Within DFT-r2SCAN, CaNi2Sn (Pmma) is found to have an Im ε_inter at ħω = 3 eV of 9.7 and an Im ε_inter at ħω = 5 eV of 5.9.

Within DFT-r2SCAN, Sc2PTe (R3m) is found to have an Im ε_inter at ħω = 0.5 eV of 0.00, an Im ε_inter at ħω = 0.75 eV of 0.06, an Im ε_inter at ħω = 1 eV of 2.4, an Im ε_inter at ħω = 1.25 eV of 7.0, an Im ε_inter at ħω = 1.5 eV of 10 and an Im ε_inter at ħω = 2 eV of 11.

Within DFT-r2SCAN, Ca2Au4Zn3Al (P-4m2) is found to have an Im ε_inter at ħω = 3 eV of 5.6 and an Im ε_inter at ħω = 5 eV of 5.6.

Sr2InGe (P2_1/m) was studied in DFT-r2SCAN, where its Im ε_inter at ħω = 3 eV equals 11 and its Im ε_inter at ħω = 5 eV equals 5.1.

Within DFT-r2SCAN, LaYCuSi3 (Fmmm) is found to have an Im ε_inter at ħω = 0.5 eV of 50, an Im ε_inter at ħω = 0.75 eV of 19, an Im ε_inter at ħω = 1 eV of 19, an Im ε_inter at ħω = 1.25 eV of 22, an Im ε_inter at ħω = 1.5 eV of 23 and an Im ε_inter at ħω = 2 eV of 20.

YRuRh (Imma) was studied in DFT-r2SCAN, where its Im ε_inter at ħω = 0.5 eV equals 74, its Im ε_inter at ħω = 0.75 eV equals 50, its Im ε_inter at ħω = 1 eV equals 43, its Im ε_inter at ħω = 1.25 eV equals 49, its Im ε_inter at ħω = 1.5 eV equals 45 and its Im ε_inter at ħω = 2 eV equals 30.

HfNb2Zn (P4/mmm) was studied in DFT-r2SCAN, where its Im ε_inter at ħω = 3 eV equals 20 and its Im ε_inter at ħω = 5 eV equals 8.9.

Within DFT-r2SCAN, YRhSb (P-62m) is found to have an Im ε_inter at ħω = 3 eV of 17 and an Im ε_inter at ħω = 5 eV of 10.

Within DFT-r2SCAN, ZrPt9Sn2 (P4/mmm) is found to have an Im ε_inter at ħω = 3 eV of 20 and an Im ε_inter at ħω = 5 eV of 8.8.

CaNi5P2 (Immm) was studied in DFT-r2SCAN, where its Im ε_inter at ħω = 0.5 eV equals 88, its Im ε_inter at ħω = 0.75 eV equals 44, its Im ε_inter at ħω = 1 eV equals 27, its Im ε_inter at ħω = 1.25 eV equals 23, its Im ε_inter at ħω = 1.5 eV equals 20 and its Im ε_inter at ħω = 2 eV equals 14.

RhInSn3 (C2/m) was studied in DFT-r2SCAN, where its Im ε_inter at ħω = 3 eV equals 16 and its Im ε_inter at ħω = 5 eV equals 6.5.

Ca2Pd2Bi (Immm) was studied in DFT-r2SCAN, where its Im ε_inter at ħω = 3 eV equals 8.3 and its Im ε_inter at ħω = 5 eV equals 6.6.